Formula & Symmetry & System & Functional & Remark & Result \\
\hline
AlNb2B6 & P6/mmm & on the lattice of MgNb2B6 & hybrid DFT (HSE06) & - & electronic DOS in a window of about ±0.2 eV centered on the Fermi energy 0.215 states/eV per atom \\
tetragonal InLuOSe$_2$ & P4/nmm & - & AM05 & doubtful & harmonic average of the effective mass of holes over crystal directions 0.878 m_e \\
cubic IrGe & P2$_1$3 & - & hybrid DFT (HSE06) & - & electronic DOS in a window of about ±0.2 eV centered on the Fermi energy 0.092 states/eV per atom; G$_{Hill}$ 63.64 GPa; VRH-averaged elastic modulus E 175.4 GPa; stiffness matrix element C11 328.7 GPa; stiffness matrix element C12 194.3 GPa; stiffness matrix element C44 61.36 GPa \\
Ba2V2Se2OF2 & I4/mmm & - & DFT (r2SCAN) & not the ground state & lowest zone-centre optic mode frequency (negative when imaginary) 71.33 1/cm \\
monoclinic Ta$_2$Cr$_2$C$_3$ & C2/m & (010) biaxial strain, ε = +2% & hybrid DFT (HSE06) & - & electronic DOS in a window of about ±0.2 eV centered on the Fermi energy 0.275 states/eV per atom; energy relative to the unstrained structure 15.49 meV per atom; average in-plane stress (σ$_{xx}$ + σ$_{yy}$)/2 (tensile > 0) 11.22 GPa \\
hexagonal AlCaSbO & P6$_3$mc & - & DFT (PBEsol) & without LO-TO splitting & highest optical phonon frequency at Γ 756 1/cm \\
rhombohedral SnGeBi$_2$Te$_5$ & R3m & uniaxial strain ∥ [1$\bar{1}$00]: +2.4% & vdW-DF3-opt1 & - & energy relative to the unstrained structure 2.631 meV per atom; uniaxial tensile stress (negative in compression) 1.128 GPa \\
tetragonal HgBeGe$_2$As$_4$ & I$\bar{4}$2m & - & DFT (LDA) & - & electronic DOS in a window of about ±0.2 eV centered on the Fermi energy 0.083 states/eV per atom \\